Calculated properties

At the PBEsol level, As2RuFeO6 (R3m) (remark: doubtful) shows a ΔEf of -0.99 eV/atom.
According to MACE-MPA-0 (machine-learned potential), monoclinic MoReS4 (Cm, #8) (remark: doubtful: it includes the strain energy of another functional's geometry) has a ΔEf of -0.63 eV/atom.
According to AM05, InLiS (P4/mmm) has a ΔEf of -0.57 eV/atom.
According to PBEsol, monoclinic RuNi3N (C2/m, #12) (remark: doubtful: it includes the strain energy of another functional's geometry) has a ΔEf of 0.11 eV/atom.